DFT results

r2SCAN+rVV10 run on bare Rh(111), surface Rh atom (bonded to 9 Rh, and to Al of the adsorbate; level with the adsorbate-free surface's top heavy atom) beside reacted AlHMe2 (split into C2H6Al (on Rh) and H (on Rh)), coverage 1.01 per nm² (remark: other products may be lower) finished: shortest Rh–Rh bond = 2.63 Å, maximum Rh–Rh bond length = 2.78 Å, Rh–Al bond length to the adsorbate = 2.44 Å
transition-state theory on rev-vdW-DF2//r2SCAN+rVV10 (no better than guessing on published processes) run on NH₂/NH-terminated a-Si₃N₄ (4.3 and 4.3 nm⁻², respectively) versus OH-terminated a-SiO₂ (4.1 nm⁻²), initial uptake of tricarbonyl(trimethylenemethane)ruthenium after the inhibitor butanal (100 Pa; a full layer wherever it stays), under 10 Pa of precursor (remark: this method missed its lab check on sticking probabilities; first steps on ideal surfaces, not a film's selectivity; one patch of a glass that a learned potential made; the limits are for a further step that takes 1 s or no time; the reference surface relaxed to a lower form; the slab has a lower form; this approach missed its lab check on selectivity) finished: lower bound of log10 of the Si₃N₄-to-SiO₂ uptake-rate ratio at 150 °C = -6.4, lower bound of log10 of the Si₃N₄-to-SiO₂ uptake-rate ratio at 250 °C = -6.5, lower bound of log10 of the Si₃N₄-to-SiO₂ uptake-rate ratio at 350 °C = -5.2, upper-bound log10 uptake-rate ratio Si₃N₄/SiO₂ at 150 °C = -1.2, upper-bound log10 uptake-rate ratio Si₃N₄/SiO₂ at 250 °C = 1.4, upper-bound log10 uptake-rate ratio Si₃N₄/SiO₂ at 350 °C = 3.4
CCSD(T)//ωB97X-D3(BJ) run on gas-phase dissociative electron attachment e⁻ + AsHEt → AsH + C2H5⁻ (remark: not checked against measurements) finished: thermochemical threshold at 0 K = 2.56 eV
r2SCAN with semicore states run on a-InGaZnO₄ at a low density of 5.53 g/cm³, Zn atom (bonded to 5 O at 1.94 to 2.23 Å), quenched, defect-free, sample ID 2 (remark: such values missed their lab check; a learned potential made the glass) finished: C_Q (e²qQ/h) of ⁶⁷Zn = 16.6 MHz
r2SCAN+rVV10 run on hydroxylated m-HfO₂(1̄11) with terminal and bridging OH coverages of 2.3 and 2.3 nm⁻², surface O atom (bonded to Hf, and to Si of the adsorbate; accepting an H bond from O; level with the adsorbate-free surface's top heavy atom) beside the adsorbed product of the step O-H* + SiPh(OMe)3 → O-SiPh(OMe)2* + MeOH, surface coverage 0.76 nm⁻² (remark: the product may have lower forms) finished: O-Hf bond distance = 2.04 Å, O–Si bond length to the adsorbate = 1.65 Å, H···acceptor distance of the hydrogen bond accepted from O = 1.97 Å
ωB97X-D3(BJ) run on gaseous Hf(EtCp)(NMe2)⁻, doublet, anion of: (dimethylamido)(ethylcyclopentadienyl)hafnium finished: net Hirshfeld charge on the Hf atom = 0.07 e, Hirshfeld charge on the EtCp ligand = -0.60 e, net Hirshfeld charge on the dimethylamide ligand = -0.47 e, net Hirshfeld spin population at the Hf site = 0.78, Hirshfeld spin population on the ethylcyclopentadienyl ligand = 0.22, Hirshfeld α − β electron population of the N(CH₃)₂ fragment = 0.00
RPBE//r2SCAN+rVV10 run on SnO₂(110) (rutile, initially clean) following 1:2 O-to-Cl exchange of 7.0 O/nm², reaction O(surface) + 2 HCl(g) → 2 Cl(surface) + H2O(g), lateral cell area of 1.29 nm² (remark: not checked against measurements; a rebuilt layer, which a real surface needn't reach; sensitive to the slab's thickness) finished: mean reaction energy between zero coverage and this coverage = -0.21 eV, coverage-averaged reaction energy, 4.7 nm⁻² → this coverage = 0.81 eV
rev-vdW-DF2 run on B_Sn point defect in suspended monolayer 1T-SnS₂ (remark: not checked against measurements) finished: formation energy when neutral (from α-B and α-Sn) = 1.85 eV
r2SCAN+rVV10 run on N,N'-diisopropylacetamidine adsorbed on hydroxylated α-Al2O3(0001), with 15.3 bridging OH per nm², coverage 0.73 per nm², intact (remark: not checked against measurements) finished: adsorption energy E_ads (negative = exothermic) = -0.91 eV
LAK run on Nb3Ru5B2 [P4/mbm], r2SCAN structure finished: areal ballistic conductance for transport normal to the (001) plane = 0.375 ×10¹⁵ S/m², areal ballistic conductance for transport normal to the (100) plane = 0.0937 ×10¹⁵ S/m², areal ballistic conductance for transport normal to the (110) plane = 0.0950 ×10¹⁵ S/m², areal ballistic conductance for transport normal to the (101) plane = 0.362 ×10¹⁵ S/m², areal ballistic conductance for transport normal to the (111) plane = 0.350 ×10¹⁵ S/m²
transition-state theory on optB88-vdW//r2SCAN+rVV10 run on hydroxylated m-ZrO₂(1̄11) with 4.5 bridging OH/nm², reaction O-H* + Mo(NMe2)4 → O-Mo(NMe2)3* + HNMe2 (Mo(NMe2)4 = tetrakis(dimethylamido)molybdenum), 10 Pa gas pressure, 1.33 nm² cell (remark: r2SCAN+rVV10 missed its lab check on sticking probabilities; a lower path may exist; includes a rearrangement of the surface; its electronic state is in doubt) finished: Arrhenius activation energy of the reaction from the adsorbed state at 250 °C = 0.36 eV, log10 of the rate constant from the adsorbed state in s⁻¹ at 250 °C = 8.9
B3LYP-D4/C-PCM run on intermediate in the aqueous cleavage of the Si-H bond of Si-H on the dimer of a nine-atom cage cut from Si(100) and capped with H (a cluster model of silicon) by water, 3 further explicit waters, in pure water, associative path; at this point: adduct finished: distance between the central Si and the leaving H = 1.497 Å, new Si–O bond length = 1.909 Å, entering group–reaction centre–leaving group bond angle = 89 °